We ran DFT (LDA) on BaSrMgMoO6 in F-43m and found that its theoretical band gap is 2.0 eV. When Li4NCl in R-3m is calculated with PBE0@PBE, the theoretical band gap is 3.6 eV.